Computed values

Sb4Te3 [R-3m], +2.4% uniaxial strain along [0001] by rev-vdW-DF2 => ΔE vs. the undeformed cell 1.673 meV/atom, uniaxial tensile stress (negative in compression) 0.681 GPa
IrCoV2Si2 [P-4m2, tetragonal], uniaxial ε_[110] = +2%, ε⊥ = 0 by PET-MAD-S 1.6 (machine-learned potential) => ΔE vs. the undeformed cell 5.372 meV/atom, uniaxial tensile stress (negative in compression) 5.741 GPa
Al2Cu4Ni [R-3m, rhombohedral], +1.6% uniaxial deformation along [11-20] by EAM (force field) => ΔE vs. the undeformed cell 0.456 meV/atom, uniaxial tensile stress (negative in compression) 0.659 GPa
Cd3SnSTe3 [P3m1, trigonal], (11-20) biaxial strain, ε = +1.6% by SevenNet-0 (machine-learned potential) => ΔE vs. the undeformed cell 1.339 meV/atom, mean biaxial stress (tension positive) 0.403 GPa
BaSrZrTiO6 [F-43m], +4.5% uniaxial strain along [001] by rigid-ion Morse (force field) => ΔE vs. the undeformed cell 14.31 meV/atom, uniaxial tensile stress (negative in compression) 7.050 GPa
FeCo9Pt2 [P3m1], +3% biaxial strain in the (11-20) plane by MACE-MPA-0 (machine-learned potential) => ΔE vs. the undeformed cell 23.53 meV/atom, mean biaxial stress (tension positive) 10.06 GPa
AlCo8Nb2Ta [R3m, rhombohedral], +1% uniaxial deformation along [0001] by MACE-MPA-0 (machine-learned potential) => ΔE vs. the undeformed cell 0.776 meV/atom, uniaxial tensile stress (negative in compression) 1.971 GPa
Bi2Hg3S2Cl8 [C2/m, monoclinic], (100) biaxial strain, ε = -0.8% by rev-vdW-DF2 => ΔE vs. the undeformed cell 0.685 meV/atom, mean biaxial stress (tension positive) -0.382 GPa
Ru2Ge3 [R-3c, rhombohedral], (10-10) biaxial strain, ε = +1% by MACE-MPA-0 (machine-learned potential) => ΔE vs. the undeformed cell 2.204 meV/atom, mean biaxial stress (tension positive) 2.096 GPa
Zr2N2Te [Immm, orthorhombic], (001) biaxial strain, ε = +1% by PET-OMat-S (machine-learned potential) => ΔE vs. the undeformed cell 2.885 meV/atom, mean biaxial stress (tension positive) 2.308 GPa
GeSnTe2 [P4/mmm, tetragonal], applied [001]–[110] shear of +3% by LDA => ΔE vs. the undeformed cell 1.792 meV/atom, shear stress σs 0.682 GPa
cubic perovskite FeBaO3, -1.2% uniaxial deformation along [001] by MACE-MPA-0 (machine-learned potential) => ΔE vs. the undeformed cell 0.790 meV/atom, uniaxial tensile stress (negative in compression) -1.651 GPa